DFT results

When the (11-20) surface of NaAcTe2 [R-3m] (7.1 Å film) is calculated with PBEsol, the valence band maximum below the vacuum level is 4.05 eV. When Zn₃Sn₂SiO₉ [C2] is calculated with r2SCAN, the V/N is 15.4 Å³ per atom. When the PtCu₄ (001) surface [I4/m] (7.4 Å thick) is calculated with r²SCAN+SOC, the DOS within ~0.2 eV of EF is 0.342 states/eV per atom. When the LaCu₂InGe (100) surface [P4/nmm] (4.3 Å thick) is calculated with r2SCAN, the work function Φ is 3.96 eV. When HfZrN₂ [Pmmn] is calculated with PBEsol, the DOS within ~0.4 eV of EF is 0.250 states/eV per atom. We ran WC on HfZr2Ti3Sn3 [Amm2] and found that its DOS within ~0.4 eV of EF is 0.780 states/eV per atom. When KRhS₂ [C2/m] is calculated with PBEsol+DMFT, the max. long-lived d moment (PM state) is 0.000 Bohr magnetons and the max. instantaneous d moment is 1.161 Bohr magnetons. When DySBr [Pmmn] is calculated with rVV10, the magnetic moment per atom is 1.67 μB per atom.